DFT results

K2TlCaBr5 (Cmc21); r2SCAN+rVV10; ΔEf: -1.8 eV atom⁻¹
triclinic Au₂In₄Pt (P1̄); r²SCAN; ΔEf: -0.3 eV atom⁻¹
triclinic Na₂Mg(SeO₄)₂·2H₂O (P1̄); r²SCAN; ΔEf: -1.4 eV atom⁻¹
Sb2OS2 (Cmc21); r2SCAN+rVV10; ΔEf: -0.6 eV atom⁻¹
orthorhombic PPdSr (Pmc2₁); r²SCAN; ΔEf: -1.1 eV atom⁻¹
tetragonal AgPt₄Sr₂Zn₃ (P4̄m2); r²SCAN; ΔEf: -0.7 eV atom⁻¹
tetragonal SbTi₂ (I4/mmm); r²SCAN; ΔEf: -0.5 eV atom⁻¹
tetragonal Al₂FeMo (P4/mmm); r²SCAN; ΔEf: -0.2 eV atom⁻¹
trigonal BaHLuO₂ (P3₂21); r²SCAN; ΔEf: -2.7 eV atom⁻¹
cubic Ba₄CaO₁₂Ta₃ (Im3̄m); r²SCAN; ΔEf: -3.3 eV atom⁻¹
tetragonal Ni₂Si₃Y (I4/mmm); r²SCAN; ΔEf: -0.7 eV atom⁻¹
tetragonal GeMg₂Ru₅Si₂ (P4/mbm); r²SCAN; ΔEf: -0.4 eV atom⁻¹